Simulation summary

Calculations on the (131) surface of CeMg2Rh [Cmcm] with r²SCAN yield a γ_surf of 1.00 J/m^2. Calculations on triclinic Nd4PdO7 [P-1, #2] with r²SCAN yield a density of 7.33 g/cm³ and an energy above the lowest-energy combination of other phases of 4 meV per atom. With r²SCAN, we obtain for interstitial Si in Ni7B3 [P63mc] (remark: with one B atom pushed out of its site, with the framework broken) a binding energy of a single interstitial Si atom of -0.74 eV. Calculations on orthorhombic Sc4BiS2 [Pnma, #62] with r²SCAN yield a calculated band gap Eg of 0.00 eV. With r²SCAN, we obtain for hexagonal In4Zr16CN12 [P63mc, #186] (NSP calculation) a heat of formation of -1.47 eV per atom. Calculations on orthorhombic RuGa2(111) surface [Fddd, #70] with band alignment in G0W0 (on r2SCAN's bands) yield a G₀W₀ ionisation potential (IP) of 4.57 eV and an E_vac − E_CBM (G_0W_0) of 4.01 eV. Calculations on Sr5Tl3 [I4/mcm] with r²SCAN yield a magnetization M of 0.00 μB/atom. Calculations on monoclinic Ag16Cd8Si7CS32(110) surface [Cm, #8] with r²SCAN yield a γ_surf of 0.26 J/m^2.